Computed values

Q: What does PBE give for ZnSnP2 (space group P-4m2, No. 115)?
A: The cell length a is 4.042 Å and the cell length c is 5.683 Å.

Task: estimate the PBEsol result for Cs2CdS2O6 (space group R-3m, No. 166).
Answer: ΔE_f -1.6 eV per atom

Q: What does LDA give for the (110) surface of MnZnS2 (space group P4/mmm) (9.8 Å film)?
A: The total magnetic moment per atom is 1.0 μB/atom.

Task: estimate the PBE+D3(BJ) result for a two-dimensional crystal of Mg2ClBr3 (space group P2/m, No. 10) (2-layer).
Answer: energy of cleavage 0.2 J/m2

Task: estimate the PBEsol result for neutral aluminum on the scandium site (Al_Sc) in ScAlO3 (space group R3c, No. 161) (periodic cell with 40 atoms).
Answer: average outward relaxation of the first-neighbor shell around the defect -0.117 Å and greatest distance moved by any host atom 0.181 Å

Q: What does r2SCAN give for the MgZn3O4(010) surface (space group Cm, No. 8) (8.1 Å thick film)?
A: The VBM depth below vacuum is 6.1 eV.

Q: What does PET-MAD-S 1.6+D3(BJ) (machine-learned potential) give for Cs3Rb2Ca2As3 (space group Imm2, No. 44)?
A: The atomic volume is 37 Å3/atom.

Task: estimate the TPSS result for a neutral nitrogen interstitial (N_i) in SrCa3Pb12 (space group Im-3m, No. 229) (periodic cell with 32 atoms) (remark: doubtful).
Answer: electronic density of states near the Fermi level (within about 0.4 eV) 0.620 states/eV per atom

Q: What does WC give for a (010) film of TiRuO4 (about 13 Å thick ({110} on the underlying tetragonal axes), with S for the outermost O)?
A: The electronic density of states near the Fermi level (within about 0.2 eV) is 0.574 states/eV per atom, the electron spin polarization in an energy window around E_F is 11.23 % and the largest single-site spin moment (m_max) is 0.418 μ_B.

Task: estimate the HSE03 result for Ga3AlP4 (space group Amm2, No. 38).
Answer: computed energy gap 2.1 eV

Task: estimate the PBEsol result for a (001)-oriented film of PbF2 (around 8 angstroms thick, outermost lead swapped out for cadmium).
Answer: VBM depth below vacuum 7.3 eV

Q: What does PBE+D3(BJ) give for the In2AlSb3(100) surface (space group I-4m2, No. 119) (9.1 Å thick film)?
A: The E_vac − E_CBM is 3.7 eV.

Q: What does r2SCAN give for Pb3C2Ge (space group P3m1, No. 156)?
A: The cell length a is 3.956 Å, the cell length c is 10.13 Å, the volumetric mass density is 8.689 g/cm3, the ⟨d_NN⟩ is 2.374 Å and the minimum nearest-neighbour distance is 2.280 Å.

Q: What does MACE-MPA-0 (machine-learned potential) give for NaLaZr2O6 (space group I-42m, No. 121)?
A: The atomic volume is 14 Å3/atom.

Task: estimate the PBEsol result for a neutral Ag vacancy (site 3 of 4) in AgAl (space group P3m1) (32-atom cell).
Answer: average outward relaxation of the first-neighbor shell around the defect -0.042 Å and greatest distance moved by any host atom 0.102 Å

Q: What does r2SCAN+D3(BJ) give for BiSbSeTe2 (space group Pm, No. 6)?
A: The computed energy gap is 0.4 eV.